Calculated properties

Crystal  System  Theory  pre-kick average length of its Ru-Ru surface bonds [angstrom]  d(Ru–O) for the bond to the surface before the kick [angstrom]  QTAIM charge of the kicked Ru atom prior to the kick [e]  avg. Bader charge (bonded O neighbors, pre-kick) [e]  avg. Bader charge (bonded Ru neighbors, pre-kick) [e]
clean Ru(0001) + 4.0 O/nm²  recoil ejection of Ru from the surface, Ru kicked along the outward surface normal, bonded to the surface by 9 Ru-Ru and 1 Ru-O bonds, 1.13 Å beneath the topmost atom, 0.76 nm² supercell, T = 0 K  r²SCAN  2.67  2.00  0.23  -0.87  0.11